1. Pt4SiH2 (P4/mmm, #123): PBEsol net moment 0.00 μB/atom
2. Na3Ag3P2 (R-3m): r2SCAN+rVV10 mean mass of the heavier carrier 0.54 mₑ, contrast between the electrons' and the holes' directions 2.8
3. GaSiSe (R-3m): HSE06+D3 volume 22.4 Å³/atom
4. potassium iodide (Cmcm, #63): G0W0 from r2SCAN (with r2SCAN's spin-orbit coupling added) theoretical least direct gap by G0W0 with spin-orbit coupling 5.98 eV, theoretical excess of the least direct gap over the band gap by G0W0 with spin-orbit coupling 0.07 eV
5. CaIn6Sn (Immm): r2SCAN volume 26.4 Å³/atom
6. AgZnMoO5H (Pnma, #62): r2SCAN+rVV10 change of the mean refractive index with pressure 13.43 10⁻³ per GPa, largest stress-optic coefficient 8.85 per TPa, largest acousto-optic figure of merit for longitudinal sound 15.25 10⁻¹⁵ s³/kg, largest Brillouin figure n⁷p²/ρv 664 10⁻⁹ m² s/kg
7. AgLaLi2 (Cmcm, #63), pair: Ag Li: PET-MAD, in a cluster expansion on structures that the potential relaxed and DFT didn't disordering temperature by a learned potential's cluster expansion 764 K, temperature of full disorder by a learned potential's cluster expansion 1926 K, share of antisites at 1000 K by a learned potential's cluster expansion 44.4 %, ordering energy by a learned potential's cluster expansion 37 meV per atom
8. AuTlBr4 (I4/mcm, #140): a fit to the RPA's screening (on r2SCAN's bands) inverse range of the screening 1.13 Å⁻¹